Computed values

Formula, Method, Remark, Result
the reaction MoO(OH)* → MoO2* + H* on Mo(111), r2SCAN+rVV10//rev-vdW-DF2, the same calculation in rev-vdW-DF2 missed its lab check, transition-state energy relative to the adsorbed reactant 0.85 eV
reaction cyclo[CH(CH(CH3)2)CH2CH2CH(CH3)CH2CH2]* → cyclo[C(CH(CH3)2)CH2CH2CH(CH3)CH2CH2]* + H* on Ru(10-11), rev-vdW-DF2, "this method missed its lab check; a lower path, on which other bonds change too, may exist", "transition-state energy relative to the adsorbed reactant 1.28 eV; apparent activation barrier, referenced to the gas-phase reactant 0.04 eV"